Computed values

Mn<sub>5</sub>SnBr<sub>12</sub> (space group C2/m)
functional: r2SCAN+U+rVV10
m<sub>h</sub>* (5° from a): 2.8 m_e
m*<sub>h</sub>,b: 2.9 m_e
hole eff. mass (5° from ab-plane normal): 13 m_e

Rb<sub>2</sub>PbSnBi<sub>2</sub> (space group P3m1)
functional: r2SCAN+rVV10
basal-plane hole effective mass: 0.31 m_e
hole effective mass along the c axis: 0.16 m_e